DFT results

formula	symmetry	case	method	largest spin moment on one atom [μB]
MgMnTe₂	P4̄m2	uniaxial strain ∥ [001]: +2.4%	r²SCAN	4.369